crystal; symmetry; case; functional; result
triclinic C₁₂H₁₄MnN₄O₁₄; P1̄; at 1.5 GPa; HSE; calculated band gap 0.61 eV
rutile ruthenium(IV) oxide; -; ε_biax = +0.5% in the (110) plane; r²SCAN; "density of states within about 0.2 eV of the Fermi level 0.511 states/eV per atom; energy relative to the unstrained cell 0.989 meV/atom; mean in-plane stress, positive in tension 3.377 GPa"